Computed values

r2SCAN+rVV10 gives ThNiSn [F-43m] a net magnetic moment of 0.0 μB per atom.
PBEsol predicts that SrLaAu3 [Cmcm] has a net magnetic moment of 0.0 μB per atom.